formula & space group & case & method & electron affinity [eV] \\
\hline
SiGe (0 1 0) surface & #8 & film thickness: 5.9 Å, termination: H & r²SCAN & 3.2 \\